Computed values

| Crystal | Space group | Functional | Result |
|---|---|---|---|
| orthorhombic Mg$_5$NiAg$_2$ | Pbam | r2SCAN meta-GGA | R(450 nm) 73 %; R(550 nm) 76 %; R(633 nm) 77 %; R(650 nm) 77 % |
| tetragonal BaAg$_2$AlTe$_4$ | I$\bar{4}$2m | r2SCAN+rVV10 | maximum ρλ over the transport axes 69.0 ×10⁻¹⁶ Ω m² |
| monoclinic CrTa$_2$S$_6$ | C2/m | r2SCAN+rVV10 | average partial charge on chromium by Bader partitioning 1.09 e; average partial charge on tantalum by Bader partitioning 2.10 e; average partial charge on sulfur by Bader partitioning -0.88 e |
| RbK3(TeO3)2 | P321 | r2SCAN meta-GGA | average partial charge on rubidium by Bader partitioning 0.85 e; average partial charge on potassium by Bader partitioning 0.86 e; average partial charge on tellurium by Bader partitioning 2.12 e; average partial charge on oxygen by Bader partitioning -1.28 e |